Computed values

compound, space group, system, method, energy relative to the Cm order with 33% unlike pairs [meV/atom]
monoclinic ordered SnS1.25Se0.75, "Cm, monoclinic", "Cm site ordering, fraction of unlike pairs = 46%", LDA, -3.340